Zr-Co-Zn compound ZrCo$_{2}$Zn (#225) by r2SCAN meta-GGA => absorption cross section per unit volume of a small sphere in water from 400 to 700 nm 13 μm²/μm³, absorption cross section per unit volume of a small sphere in water from 700 to 1350 nm 4.4 μm²/μm³
La-Pt-Zn compound LaPt$_{4}$Zn (#216) by r2SCAN meta-GGA => absorption cross section per unit volume of a small sphere in water from 400 to 700 nm 12 μm²/μm³, absorption cross section per unit volume of a small sphere in water from 700 to 1350 nm 4.9 μm²/μm³
Y3ScMg12 (P4/mmm) by r2SCAN meta-GGA => absorption cross section per unit volume of a small sphere in water from 400 to 700 nm 24 μm²/μm³, absorption cross section per unit volume of a small sphere in water from 700 to 1350 nm 6.1 μm²/μm³
V-Cr-Mn compound V$_{2}$CrMn (#216) by r2SCAN meta-GGA => absorption cross section per unit volume of a small sphere in water from 400 to 700 nm 8.8 μm²/μm³, absorption cross section per unit volume of a small sphere in water from 700 to 1350 nm 4.4 μm²/μm³
Sc3MgRh4 (R-3m) by r2SCAN meta-GGA => absorption cross section per unit volume of a small sphere in water from 400 to 700 nm 22 μm²/μm³, absorption cross section per unit volume of a small sphere in water from 700 to 1350 nm 4.8 μm²/μm³
ScNiAl (Pnma) by r2SCAN meta-GGA => absorption cross section per unit volume of a small sphere in water from 400 to 700 nm 17 μm²/μm³, absorption cross section per unit volume of a small sphere in water from 700 to 1350 nm 4.7 μm²/μm³
Y-Cu compound YCu$_{3}$ (#59) by r2SCAN meta-GGA => absorption cross section per unit volume of a small sphere in water from 400 to 700 nm 26 μm²/μm³, absorption cross section per unit volume of a small sphere in water from 700 to 1350 nm 3.5 μm²/μm³
Ta-Fe-Ir compound TaFe$_{2}$Ir (#123) by r2SCAN meta-GGA => absorption cross section per unit volume of a small sphere in water from 400 to 700 nm 11 μm²/μm³, absorption cross section per unit volume of a small sphere in water from 700 to 1350 nm 4.0 μm²/μm³